DFT results

## reduced-density amorphous InGaZnO<sub>4</sub> (ρ = 5.53 g cm⁻³), H on metal at interstitial H (charge -1)
LAK on r²SCAN geometries results
remark: such values missed their lab check, which had only other elements; a learned potential made the glass; some sites include a lasting rearrangement of the glass; most sites probably have a lower form
size of the quadrupole coupling C_Q of ²H (mean over the 6 sites where it's bonded to 2 In): 0.044 MHz
size of the quadrupole coupling C_Q of ²H (mean over the 6 sites where it's bonded to 1 In and 1 Zn): 0.056 MHz
size of the quadrupole coupling C_Q of ²H (mean over the 5 sites where it's bonded to 2 Zn): 0.060 MHz